Calculated properties

1. Fm-3m KBr(100) on P4/nmm ThOTe(001): r²SCAN+rVV10 with HSE06 band edges valence offset (film less substrate) -1.28 eV, conduction offset (film less substrate) 3.69 eV
2. rhombohedral RbSmO2(0001)/hexagonal ZnO(10-10) interface: r²SCAN+rVV10 with HSE06 band edges (remark: 4f levels left out) valence offset (film less substrate) 1.80 eV, conduction offset (film less substrate) 4.16 eV
3. 1L-WSSe (S side down)/As(0001): r²SCAN+rVV10 with HSE06 band edges (remark: this method failed a lab check: a barrier's change between two contacts, against spectra) electron barrier 0.352 eV, hole barrier 1.58 eV
4. tetragonal KrF2(112)/trigonal SiO2(01-11), lattice match 2: r²SCAN+rVV10 shortest distance across 1.57 Å
5. Pbca HfO2(010) on P41212 SiO2(001), fit 2: r²SCAN+rVV10 with HSE06 band edges valence offset (film less substrate) 0.770 eV, conduction offset (film less substrate) -0.776 eV
6. cubic Cr(111)/orthorhombic PtSi(101): r²SCAN+rVV10 work of separation 4.01 J/m², shortest distance across 2.42 Å, contact potential -1.39 eV
7. Zr3Ga5 [Cmcm]: r2SCAN meta-GGA magnetic moment 0.00 μB/atom
8. cubic Pd(111)/tetragonal ThSiO4(100): r²SCAN+rVV10 (remark: this method failed a lab check: work of separation) work of separation 1.23 J/m²
9. TiSi on InAs(001): r2SCAN meta-GGA interface energy 0.772 J/m²
10. cubic ZnTe(110)/tetragonal TeO2(101) interface: r²SCAN+rVV10 with HSE06 band edges valence offset (film less substrate) 2.30 eV, conduction offset (film less substrate) 0.207 eV
11. cubic Pt(110)/tetragonal Ti5Si4(101): r²SCAN+rVV10 work of separation 5.71 J/m², shortest distance across 2.29 Å, contact potential 1.05 eV
12. Pnma LaAsTe(100) on Pmc21 AlInN2(010) [wurtzite (10-10)]: r²SCAN+rVV10 with HSE06 band edges valence offset (film less substrate) 1.67 eV, conduction offset (film less substrate) -0.387 eV
13. cubic SrS(100)/tetragonal Ba3In2O6(001) interface: r²SCAN+rVV10 with HSE06 band edges valence offset (film less substrate) 1.08 eV, conduction offset (film less substrate) 2.38 eV
14. tetragonal Nb4N5(001)/cubic GeTe(100): r²SCAN+rVV10 shortest distance across 2.96 Å, interface dipole -0.994 eV
15. cubic YMg(110)/orthorhombic La2TiO5(010): r²SCAN+rVV10 (remark: this method failed a lab check: work of separation) work of separation 1.47 J/m²
16. I41/a BaMoO4(001) on P-4m2 AlInP2(112) [zincblende (110)], fit 3: r²SCAN+rVV10 with HSE06 band edges valence offset (film less substrate) -3.89 eV, conduction offset (film less substrate) -0.553 eV